Computed values

La2SeS3 [Imm2]; PBEsol; directional harmonic mean hole mass ⟨1/m$_h$*⟩⁻¹: 0.644 mₑ; arithmetic mean of the Voigt and Reuss shear moduli: 19.43 GPa; Young's modulus E in the Hill approximation: 51.95 GPa; highest zone-center phonon frequency of the computed cell: 385.3 1/cm; mixing energy relative to LaSe$_2$ and LaS$_2$ in the Immm structure: -17.26 meV/atom; ν$_H$: 0.337
Cs$_2$SnCl$_5$I [I4mm]; r2SCAN; average electron effective mass: 0.52 mₑ
HfNb$_2$N [P4/nmm]; LDA; volume per atom: 14.4 Å3/atom
Mg2EuAs2 [P-3m1], -1% biaxial strain parallel to (0001); HSE06 (remark: doubtful); calculated E$_{gap}$: 1.10 eV
YCuGa5 [P4/mmm]; r2SCAN (remark: without LO-TO splitting); ω$_{max}$(Γ): 224 1/cm
La$_4$CuIn$_3$ [Pmm2]; LDA; calculated E$_{gap}$: 0.00 eV
Ga$_2$SeTe$_2$ [Cc]; vdW-DF-cx; enthalpy of formation: -0.38 eV per atom
PtNbSe$_4$ [P2/m]; rVV10 (remark: without LO-TO splitting); ω$_{max}$(Γ): 221 1/cm
In$_2$AsSb [P3m1]; PET-OMAD-S (machine-learned potential); elastic stiffness constant C$_{44}$: 17.87 GPa; ν$_H$: 0.307; empirically predicted hardness H$_V$: 3.011 GPa; polycrystalline longitudinal elastic wave velocity v$_l$: 3.566 km s⁻¹; S-wave velocity of the polycrystalline material: 1.881 km s⁻¹; elastic-constant Debye temperature T$_D$: 198.4 K
BaCu$_2$SiSe$_2$Te$_2$ [C2]; r2SCAN+rVV10; volume per atom: 26.9 Å3/atom
TaNb2Hg6In3 [Cmmm]; BEEF-vdW; calculated E$_{gap}$: 0.00 eV
Hf$_5$Zr$_3$O$_4$ [Cm]; r2SCAN; ρ$_{calc}$: 10.99 g/cm3; avg. NN distance r$_{NN}$: 2.268 Å; a: 10.22 Å; unit-cell edge length b: 6.356 Å; lattice parameter c: 7.648 Å; β (conventional cell): 131.6 °
MgZn$_3$S$_2$Se$_2$ [R3m], under uniaxial strain of +0.5% in the [0001] direction; PBEsol (remark: without LO-TO splitting); ω$_{max}$(Γ): 373 1/cm
CsRb2Na3P2 [R-3m]; PBEsol (remark: doubtful); directional harmonic mean hole mass ⟨1/m$_h$*⟩⁻¹: 1.325 mₑ
MgCdPtO$_4$ [Imma]; r2SCAN; ρ$_{calc}$: 7.723 g/cm3; avg. NN distance r$_{NN}$: 2.048 Å; a: 6.100 Å; unit-cell edge length b: 6.312 Å; lattice parameter c: 8.842 Å; mean separation ⟨d⟩ between cadmium and its 4 closest neighbors: 2.173 Å
La$_4$P$_3$Sb [Cmmm]; r2SCAN; softest optical mode frequency at q = 0 (negative if unstable): 72.55 1/cm
SrCdSSe [R3m]; r2SCAN (remark: doubtful); directional harmonic mean hole mass ⟨1/m$_h$*⟩⁻¹: 0.544 mₑ
RuIr$_3$ [Pm$\bar{3}$m]; RPA@r2SCAN; enthalpy of formation: -0.04 eV per atom
ZrV2S2Se4 [C2]; rev-vdW-DF2; average DOS within approximately ±0.2 eV of the Fermi level: 0.532 states/eV per atom; degree of spin polarisation around E$_F$: 75.87 %; maximum spin magnetic moment on a single atom: 1.150 Bohr magnetons
Mg$_3$STe$_2$ [Imm2]; r2SCAN+D3(BJ)+SOC (remark: doubtful); directional harmonic mean hole mass ⟨1/m$_h$*⟩⁻¹: 0.769 mₑ
MgRuO$_4$ [Pnc2], under biaxial strain of +1.6% in the (001) plane; r2SCAN (remark: without LO-TO splitting); ω$_{max}$(Γ): 710 1/cm
Sn$_7$C [Pmm2]; r2SCAN; softest optical mode frequency at q = 0 (negative if unstable): 37.30 1/cm
Ti2PdAl3 [R-3m]; MS1; average DOS within approximately ±0.2 eV of the Fermi level: 0.498 states/eV per atom; degree of spin polarisation around E$_F$: -8.29 %; maximum spin magnetic moment on a single atom: 0.859 Bohr magnetons
RbCl$_2$F [P4/mmm], under uniaxial strain of +0.5% in the [100] direction; PET-MAD-S 1.6 (machine-learned potential); softest optical mode frequency at q = 0 (negative if unstable): 64.74 1/cm